First-principles data

HSE predicts that Rb2TiSe3 in P-1 has a theoretical direct band gap of 2.13 eV and a theoretical fundamental gap including spin–orbit effects of 2.10 eV. r2SCAN+rVV10 gives La6IrP2Se3 in C2/m a K0 of 74 GPa.